{"formula": "AgBiO₂", "sg": "Aem2", "xc": "HSE06 with spin-orbit coupling", "spin splitting at the conduction edge in HSE06 [meV]": 296, "linear coefficient of the conduction edge's spin splitting in HSE06 [eV Å]": 1.76, "share of Rashba's pattern in the conduction edge's spins in HSE06 [%]": 31, "share of the conduction edge's spins on one axis in HSE06 [%]": 96, "overall share of the conduction edge's spins on one axis in HSE06 [%]": 92, "valley splitting of the valence edge in HSE06 [meV]": 0.000}
{"formula": "K₂PdTeSe", "sg": "Imm2", "xc": "HSE06 with spin-orbit coupling", "spin splitting at the conduction edge in HSE06 [meV]": 67, "band gap with spin-orbit coupling in HSE06 [eV]": 1.03, "share of the valence edge's spins on one axis in HSE06 [%]": 99, "spin splitting at the valence edge in HSE06 [meV]": 114, "linear coefficient of the valence edge's spin splitting in HSE06 [eV Å]": 0.64, "excess of the least direct gap over the band gap with spin-orbit coupling in HSE06 [eV]": 0.98}